Calculations on S on Te's site in Ag2GeTeS2 (Imm2) (in the growth that favours it most) with r2SCAN+rVV10 with HSE06 band edges yield a formation energy with Fermi level in mid gap of 0.20 eV.
With DFT (r2SCAN), we obtain for a (0001)-oriented NiAs-type titanium arsenide surface (terminated by half a plane of As, with Ti beneath) a surface energy of 1.92 J/m².
Calculations on Ce on Sn's site in MgSn2O3 (Pnma) (site 4c at 0.36 0.25 0.83) with r2SCAN with HSE06 band edges yield a transition level above valence band (+1/-1) of 1.45 eV and a transition level below conduction band (+1/-1) of 0.17 eV.
With hybrid DFT (HSE06), we obtain for a Tl-on-Li antisite defect (TlLi) in LiTlS (lithium thallium sulfide) (P4/nmm) a transition level above valence band (+2/0) of 1.17 eV and a transition level below conduction band (+2/0) of 0.34 eV.
With r2SCAN+rVV10, we obtain for LaMgGeBr (R-3m) a formation energy of -1.26 eV per atom.
With DD-RSH-CAM, we obtain for S vacancy in Ag2MgSnS4 (I-4) (remark: further charges may be stable) a transition level above valence band (+2/+1) of 0.83 eV, a transition level below conduction band (+2/+1) of 1.71 eV, a transition level above valence band (+1/0) of 0.92 eV and a transition level below conduction band (+1/0) of 1.62 eV.
With hybrid DFT (HSE06), we obtain for AgCuBr2 (silver copper bromide) (Cm) a calculated layer band gap of 2.90 eV.
Calculations on P hopping between interstitial positions in magnesium oxide (MgO) (triply positive) with RPA+ on HSE06's orbitals (remark: this method missed its lab check) yield a migration barrier (in all three dimensions) of 1.97 eV.
With hybrid DFT (HSE06), we obtain for a Se-on-Zn antisite defect (SeZn) in Zn3SeS2 (Cc) (4a site at (0.02, 0.41, 0.01)) a transition level above valence band (+2/+1) of 0.25 eV, a transition level below conduction band (+2/+1) of 2.73 eV, a transition level above valence band (+1/0) of 0.82 eV, a transition level below conduction band (+1/0) of 2.16 eV, a transition level above valence band (0/-1) of 2.07 eV and a transition level below conduction band (0/-1) of 0.91 eV.
With DFT (r2SCAN), we obtain for a (001)-oriented surface of Nb4CoSi (niobium cobalt silicide) (P4/mcc) (terminated by 4 Nb, with CoSi beneath) a work function of 4.14 eV.
Calculations on S on O's site next to Sc on Hf's site in monoclinic HfO2 (P21/c) with PBE0 (remark: the host may rearrange around S_O–Sc_Hf(+7); S_O–Sc_Hf(+7) may not be converged; S_O–Sc_Hf(+5) may not be converged; a level of S_O–Sc_Hf may be missing) yield a transition level above valence band (+7/+5) of 0.95 eV.
With DFT (r2SCAN), we obtain for the (201) surface of cubic La2O3 (Ia-3) (ending in O (out of 3 O) over La, La, 2 O, 2 O (out of 3 O) and O, from the bulk band edges) an ionization potential of 4.59 eV.